Compound & Symmetry & System & Method & Remark & Separation between the lithium atom and each of its 4 nearest nitrogen atoms [Å] & Li–N stretching force constant for the 4 nearest N neighbors [eV/Å²] \\
\hline
β-Si3N4 & P63/m & Li on Si's site, charge -3 & DFT-HSE06 & its small supercell probably lowers the symmetry & 1.89 & 4.1 \\